compound, case, theory, remark, result
Ta(C₂H₅)I₄* → Ta(C₂H₄)I₄* + H* on the Al-terminated Al₃Ta(110) surface, -, optB88-vdW//rev-vdW-DF2, this method puts whole depositions too far uphill, reaction energy with each species adsorbed separately 0.50 eV
a-Al₂O₃ with an OH site density of 7.2 sites/nm², "reaction SiMe2(nOct)(NMe2) → SiMe2(nOct)* + NMe2* (SiMe2(nOct)(NMe2) = (dimethylamino)dimethyl(octyl)silane), simulation cell cross-section 2.22 nm²", rev-vdW-DF2//r2SCAN+rVV10, not checked against measurements; one patch of a glass that a learned potential made; other bonds change too; the slab has a lower form, "reaction energy with the products still adsorbed, referenced to the separated reactants -0.67 eV"